Q: What does r2SCAN give for an O atom (neighbours Zn at 1.97 Å (which has 4 O), Zn at 2.03 Å (4 O), In at 2.11 Å (5 O), In at 2.31 Å (6 O); 2.23 Å from the defect) at an O vacancy (charge +2; the missing O was bonded to 2 In and 2 Zn; nearest metals Zn at 1.7 Å, In at 2.2 Å, In at 2.3 Å, Zn at 2.9 Å and Zn at 3.2 Å) in amorphous indium zinc oxide with an atomic In:Zn ratio of 1:2 (remark: not checked against measurements; a learned potential made the glass; without the cell's charged background, about 0.2 eV higher per unit of positive charge; with the core hole its sign may differ)?
A: The initial-state O 1s binding-energy shift (relative to its element's mean in the defect-free film) is 0.75 eV and the initial-state O 1s binding-energy shift (relative to the same atom without the defect) is 0.60 eV.